Co3Mo2Ni (P-6m2) / PBEsol (remark: doubtful) / frequency of the lowest Γ-point optical mode (negative values denote imaginary frequencies): 75.21 cm-1
Sr2AuCu (R3m) / vdW-DF-cx / density of states N(E) averaged over approximately E_F ± 0.2 eV: 0.493 states/eV per atom / unscreened plasma energy averaged over polarisation directions: 3.901 eV / ω_p (basal plane): 3.862 eV / directionally averaged resistivity–mean free path product: 21.08 10⁻¹⁶ Ω m² / in-plane ρλ product: 21.58 10⁻¹⁶ Ω m²